Formula	Space group	System	Functional	Result
RbBaRhF6	F-43m	-	r2SCAN meta-GGA	enthalpy of formation -2.94 eV/atom
ScRh2Pt	P4/mmm	-	SevenNet-0 (machine-learned potential)	elastic tensor component C44 47.45 GPa; ν (Hill average) 0.379
CaIn2As2O7	R32, rhombohedral	S substituting for O (SO) (2-fold site), 14.3% S-doped	HSE06 hybrid DFT	length of lattice vector a 5.405 Å; unit-cell parameter c 27.68 Å; doped-site bond distance d_avg, averaged over the 2 nearest neighbours 2.358 Å; ΔV/V (per-atom volumes) 9.705 %
(1 0 0) tetragonal yttrium oxychloride surface	-	3.9 Å thin film	r2SCAN meta-GGA	conduction band minimum below the vacuum level 1.86 eV